Calculated properties

At the r²SCAN+rVV10 level, FeCuSr2O6 (space group Fm-3m) shows a largest atomic magnetic moment of 2.56 μB, a saturation magnetization of 0.00 T, an abs((N_↑ − N_↓)/(N_↑ + N_↓)) at EF of 0.0 % and an E(lowest non-FM order) − E(FM) of -4.6 meV per magnetic atom.